Simulation summary

[DFT-HSE06] Na2BeGeSe4 (space group I-4, tetragonal), Si_Ge defect, on 1 of 4 sublattice sites (remark: doubtful: it includes the strain energy of another functional's geometry): substitution energy = -0.59 eV
[DFT-r2SCAN] ordered KTa0.75Nb0.25O3 (space group R-3m, rhombohedral), Sr_K defect (site 1 of 2), on 1 of 8 sublattice sites: substitution energy = -2.18 eV
[DFT-r2SCAN] B2 RhAl (space group Pm-3m), Ge substituting for Rh, 1 in 32 (remark: doubtful): substitution energy = 3.98 eV
[MACE-MPA-0 (machine-learned potential)] Ba2CuZnO4 (space group P4/mmm), Sb substituting for Cu, 1 in 4: substitution energy = -0.39 eV
[BEEF-vdW] MAX-phase Mo2GaC, Cl_C defect, on 1 of 8 sublattice sites (remark: doubtful: it includes the strain energy of another functional's geometry): substitution energy = 3.22 eV
[SG4] Ni3Zn4 (space group P6_3/m, hexagonal), Al_Zn defect (next to 9 Ni and 3 Zn), on 1 of 16 sublattice sites: substitution energy = -0.90 eV
[DFT-r2SCAN] ordered GaP0.25As0.625Sb0.125 (space group Pm, monoclinic), Si_Ga defect (site 5 of 8), on 1 of 16 sublattice sites (remark: doubtful): substitution energy = 1.50 eV
[DFT-PBEsol] SrAuAg2 (space group R3m, rhombohedral), Mg_Ag defect (10-fold site), on 1 of 16 sublattice sites: substitution energy = -0.18 eV